Computed values

We ran r2SCAN+rVV10 on GaMe3 adsorbed on amorphous SiO2 with 4.1 Si-CH3 per nm² (coverage 0.69 per nm², intact) (remark: one small patch, and a learned potential made the glass; at best metastable, as a reacted form is lower in r2SCAN+rVV10) and found that its surface deformation energy is 0.03 eV, its adsorbate deformation energy is 0.08 eV, its adsorbate-surface interaction energy E_int at the adsorbed geometry is -0.71 eV and its nonlocal vdW term of the adsorption energy is -0.29 eV.
When SiMe3(NEt2) adsorbed on Co(0001), with a full layer of H in fcc hollows (coverage 1.19 per nm², intact) is calculated with r2SCAN+rVV10, the surface deformation energy is 0.01 eV, the adsorbate deformation energy is 0.01 eV, the adsorbate-surface interaction energy E_int at the adsorbed geometry is -0.66 eV and the nonlocal vdW term of the adsorption energy is -0.56 eV.
We ran r2SCAN+rVV10 on P(OEt)3 adsorbed on bare Cu(111) (coverage 0.67 per nm², intact) and found that its surface deformation energy is 0.06 eV, its adsorbate deformation energy is 0.11 eV, its adsorbate-surface interaction energy E_int at the adsorbed geometry is -2.33 eV and its nonlocal vdW term of the adsorption energy is -0.78 eV.
We ran r2SCAN+rVV10 on atomic F adsorbed on bare TiN(111), ending in Ti (coverage 1.08 per nm²) (remark: the slab's magnetism is unchecked; the slab's magnetism is probably much exaggerated) and found that its surface deformation energy is 0.03 eV, its adsorbate-surface interaction energy E_int at the adsorbed geometry is -6.48 eV, its nonlocal vdW term of the adsorption energy is -0.08 eV, its change in vibrational zero-point energy (ZPE) due to adsorption is 0.05 eV and its highest normal-mode wavenumber of the adsorbate in the harmonic approximation is 410 cm⁻¹.
We ran r2SCAN+rVV10 on TiCl4 adsorbed on bare In0.5Ga0.5As(110) (coverage 0.69 per nm², intact) (remark: the alloy is an ordered stand-in) and found that its surface deformation energy is 0.65 eV, its adsorbate deformation energy is 2.72 eV, its adsorbate-surface interaction energy E_int at the adsorbed geometry is -4.45 eV, its nonlocal vdW term of the adsorption energy is -0.45 eV, its change in vibrational zero-point energy (ZPE) due to adsorption is 0.01 eV and its highest normal-mode wavenumber of the adsorbate in the harmonic approximation is 433 cm⁻¹.
We ran r2SCAN+rVV10 on ZrCl4 adsorbed on Si0.5Ge0.5(100)-(2×1), with one Cl on each dimer atom (coverage 0.82 per nm², intact) (remark: one random arrangement of the alloy) and found that its surface deformation energy is 0.01 eV, its adsorbate deformation energy is 0.03 eV, its adsorbate-surface interaction energy E_int at the adsorbed geometry is -0.40 eV, its nonlocal vdW term of the adsorption energy is -0.27 eV, its change in vibrational zero-point energy (ZPE) due to adsorption is 0.01 eV and its highest normal-mode wavenumber of the adsorbate in the harmonic approximation is 419 cm⁻¹.
We ran r2SCAN+rVV10 on Zr(NMe2)4 adsorbed on β-Si3N4(0001) with 6.0 F and 6.0 NH per nm² (coverage 0.67 per nm², intact) (remark: at best metastable, as a reacted form is lower in r2SCAN+rVV10) and found that its surface deformation energy is 0.03 eV, its adsorbate deformation energy is 0.33 eV, its adsorbate-surface interaction energy E_int at the adsorbed geometry is -1.12 eV and its nonlocal vdW term of the adsorption energy is -0.73 eV.
When H2O2 adsorption on fluorinated rutile-phase TiO2(110) (5.2 F_t and 5.2 F_br per nm²) (coverage 0.87 per nm², intact) is calculated with r2SCAN+rVV10 (remark: the surface is metastable, as it has a lower form), the surface deformation energy is 0.79 eV, the adsorbate deformation energy is 0.14 eV, the adsorbate-surface interaction energy E_int at the adsorbed geometry is -1.45 eV, the nonlocal vdW term of the adsorption energy is -0.20 eV, the change in vibrational zero-point energy (ZPE) due to adsorption is 0.10 eV and the highest normal-mode wavenumber of the adsorbate in the harmonic approximation is 3493 cm⁻¹.
We ran r2SCAN+rVV10 on benzene adsorbed on bare Si(100), with buckled dimers (p(2×2)) (coverage 0.85 per nm², intact) and found that its surface deformation energy is 1.63 eV, its adsorbate deformation energy is 6.57 eV, its adsorbate-surface interaction energy E_int at the adsorbed geometry is -9.97 eV and its nonlocal vdW term of the adsorption energy is -0.37 eV.
We ran r2SCAN+rVV10 on the RuCp2/Pd(111) adsorption system with no coadsorbates (coverage 0.95 per nm², intact) and found that its surface deformation energy is 0.03 eV, its adsorbate deformation energy is 0.06 eV, its adsorbate-surface interaction energy E_int at the adsorbed geometry is -1.36 eV and its nonlocal vdW term of the adsorption energy is -0.67 eV.
When SiCl4 adsorbed on bare Re(0001) (coverage 0.95 per nm², intact) is calculated with r2SCAN+rVV10 (remark: at best metastable, as a reacted form is lower in r2SCAN+rVV10), the surface deformation energy is 0.05 eV, the adsorbate deformation energy is 0.01 eV, the adsorbate-surface interaction energy E_int at the adsorbed geometry is -0.87 eV, the nonlocal vdW term of the adsorption energy is -0.58 eV, the change in vibrational zero-point energy (ZPE) due to adsorption is 0.01 eV and the highest normal-mode wavenumber of the adsorbate in the harmonic approximation is 611 cm⁻¹.
When HfCl4 adsorbate on the clean (111) surface of aluminum (coverage 0.91 per nm², intact) is calculated with r2SCAN+rVV10, the surface deformation energy is 0.21 eV, the adsorbate deformation energy is 2.46 eV, the adsorbate-surface interaction energy E_int at the adsorbed geometry is -3.55 eV, the nonlocal vdW term of the adsorption energy is -0.46 eV, the change in vibrational zero-point energy (ZPE) due to adsorption is 0.01 eV and the highest normal-mode wavenumber of the adsorbate in the harmonic approximation is 344 cm⁻¹.
When CH4 adsorbed on bare GaAs(110) (coverage 0.74 per nm², intact) is calculated with r2SCAN+rVV10, the surface deformation energy is 0.00 eV, the adsorbate deformation energy is 0.00 eV, the adsorbate-surface interaction energy E_int at the adsorbed geometry is -0.19 eV, the nonlocal vdW term of the adsorption energy is -0.11 eV, the change in vibrational zero-point energy (ZPE) due to adsorption is 0.02 eV and the highest normal-mode wavenumber of the adsorbate in the harmonic approximation is 3144 cm⁻¹.
When SiH3(NiPr2) adsorbed on bare Mo(110) (coverage 0.89 per nm², intact) is calculated with r2SCAN+rVV10 (remark: at best metastable, as a reacted form is lower in r2SCAN+rVV10), the surface deformation energy is 0.18 eV, the adsorbate deformation energy is 2.41 eV, the adsorbate-surface interaction energy E_int at the adsorbed geometry is -5.76 eV and the nonlocal vdW term of the adsorption energy is -0.87 eV.
When W(CO)6 adsorbate on the clean (0001) surface of ruthenium (coverage 0.99 per nm², intact) is calculated with r2SCAN+rVV10 (remark: at best metastable, as a reacted form is lower in r2SCAN+rVV10), the surface deformation energy is 0.41 eV, the adsorbate deformation energy is 3.85 eV, the adsorbate-surface interaction energy E_int at the adsorbed geometry is -8.18 eV and the nonlocal vdW term of the adsorption energy is -1.08 eV.
When atomic Cl adsorbed on bare 4H-SiC(11-20) (coverage 0.93 per nm²) is calculated with r2SCAN+rVV10, the surface deformation energy is 0.84 eV, the adsorbate-surface interaction energy E_int at the adsorbed geometry is -4.43 eV, the nonlocal vdW term of the adsorption energy is -0.13 eV, the change in vibrational zero-point energy (ZPE) due to adsorption is 0.04 eV and the highest normal-mode wavenumber of the adsorbate in the harmonic approximation is 580 cm⁻¹.